SrRhCoAs2 (I-4m2, #119), (100) face, d_slab = 3.9 Å by GGA-PBEsol -> surface energy 1.13 J/m²
Ag2SnSe3 (Imm2, #44), (010) face, d_slab = 12.6 Å by r²SCAN -> work function 5.12 eV
WRh2 (P21/m, #11) by r²SCAN -> theoretical band gap 0.00 eV
TiV2Mo (F-43m, #216), (110) face, d_slab = 6.5 Å by HSEsol+SOC (remark: doubtful: it includes the strain energy of another functional's geometry) -> surface energy 2.61 J/m²
Ga4P3Sb (Amm2), As substituting for Sb, 1 in 4 by rSCAN (remark: doubtful: it includes the strain energy of another functional's geometry) -> substitution energy -0.99 eV
ScZr3Sn2 (P-4m2), Si substituting for Sn, 1 in 8 by DFT-LDA -> density of states within about 0.4 eV of the Fermi level 0.914 states/eV per atom
Ba3SrAu4 (Im-3m, #229), neutral strontium vacancy, simulation box of 32 atoms by r²SCAN -> mean outward shift of the defect site's first shell of neighbours 0.257 Å, largest shift of a host atom 0.257 Å
SrMg2V2O8 (R3m, #160) by HSE -> energy of formation -2.58 eV per atom
Na2SrO2 (P-3m1, #164), (11-20) face, d_slab = 7.5 Å by GGA-PBEsol -> surface energy 0.84 J/m²
Sr5CaZn6 (Cmmm), (010) surface, 8.0 Å film by HISS -> work function 2.74 eV
PuTe2 (P4/nmm, #129) by PET-OMat-S (machine-learned potential) -> volume 29.2 Å³ per atom
ScHfIr2 (P4/mmm, #123), (110) face, d_slab = 6.6 Å by HISS -> work function 4.40 eV
Ti2MnIr2NiAl2 (P-4m2, #115), neutral iridium vacancy (site 1 of 2), 32-atom supercell, elemental reference states by PET-OMat-S (machine-learned potential) -> defect formation energy 3.22 eV
CsCaP (P4/nmm, #129) by r²SCAN0 -> theoretical widest gap near the Fermi level 3.194 eV, theoretical gap between filled and empty levels 3.194 eV
Ta3Mo (Immm, #71), (010) face, d_slab = 4.6 Å by r²SCAN+SOC -> density of states within about 0.2 eV of the Fermi level 1.244 states/eV per atom
BaAl2Ga2O7 (P63/m, #176) by MACE-MPA-0 (machine-learned potential) -> bulk modulus 139 GPa
SiC (P3m1, #156), silicon-site niobium (site 3 of 5), on 1 of 35 sublattice sites by HSE -> theoretical widest gap near the Fermi level 2.295 eV, theoretical gap between filled and empty levels 0.000 eV, net spin moment of the cell 1 μB, largest spin moment on one atom 0.558 μB [observed: undoped SiC (phase not stated): band gap = 3.0 eV (indirect)]
LiNi2Si (Fm-3m, #225) by GGA-PBEsol -> density of states within about 0.2 eV of the Fermi level 0.575 states/eV per atom, mean Fermi velocity 5.127 10⁵ m/s
TiRh2Si (I4/mmm, #139), neutral titanium vacancy, 32-atom supercell, elemental reference states by PET-MAD-S 1.6 (machine-learned potential) -> defect formation energy 2.27 eV
Ge5Te6 (C2/m), (110) surface, 17.5 Å film by GGA-PBEsol -> surface energy 0.26 J/m²
Ga6AlAsSb6 (Imm2), Ge substituting for Sb (site 3 of 3), 1 in 12 by r²SCAN (remark: doubtful) -> substitution energy 0.72 eV
PdIn (C2/m, #12), (100) face, d_slab = 6.6 Å by HSE -> work function 4.20 eV
V5MnSi2 (P-4m2, #115), neutral vanadium on the manganese site, 32-atom supercell, elemental reference states by DFT-LDA (remark: doubtful: it includes the strain energy of another functional's geometry) -> defect formation energy 0.40 eV
GeBi4S7 (Cm, #8), neutral sulfur interstitial, 36-atom supercell, elemental reference states by DFT-LDA (remark: doubtful: it includes the strain energy of another functional's geometry) -> defect formation energy 0.50 eV